- fluorine-doped Ga2O3 in the α (R-3c) phase (F on 4.17% of O sites, 2.6×10²¹ F atoms per cm³), periodic charge-neutral doping, pristine r2SCAN lattice constants, SOC not included: HSE06 on r2SCAN geometries (remark: not checked against measurements) Fermi velocity relative to that of the undoped band, corrected for supercell zone folding 1.04, Bloch spectral weight of the unfolded band at the Fermi level E_F 97 %, proportion of the band's wavefunction weight on F sites at E = E_F 1.5 %, contribution of the replaced host atom to the band at the Fermi surface before doping 2.0 %
- amorphous gallium-zinc oxide (5:1 Ga:Zn), O atom (bonded to 2 Ga and 1 Zn; to 3 Ga and 1 Zn without the defect; 3.49 Å from the defect) at an O vacancy holding two H (charge +2; as one H on metal and a hydroxyl; the missing O was bonded to 3 Ga; nearest metals Ga at 1.9 Å, Ga at 2.0 Å, Ga at 2.1 Å, Zn at 3.0 Å and Ga at 3.1 Å): LAK on r2SCAN geometries (remark: such values missed their lab check; a learned potential made the glass) ¹⁷O quadrupole coupling constant (C_Q) 3.02 MHz
- β-Si3N4(0001) with 6.0 NH2/nm² and 6.0 NH/nm², band of the Si-N stretch of NH2 bonded to Mo and Si (one mode per cell) at the reacting site after the step Mo(CO)6 → Mo(CO)5* + CO, 1.5 nm² surface cell: rev-vdW-DF2 (remark: the product may have lower forms) average length of the stretching bonds 1.787 Å
- carbon vacancy near the interface of SiO2 with the two polar faces of 4H-SiC in model 3, 4H-SiC(000-1) C face against SiO2, interface 2, 0.7 Å into the 4H-SiC, 4 Si nearest neighbours: TASK (remark: one site in one model; a metastable level in HSE06; the defect moves or rebonds away from this site; not converged with the cell's size; the same calculation in HSE06 missed its lab check) E_t − E_v (+2/+1), 4H-SiC 2.43 eV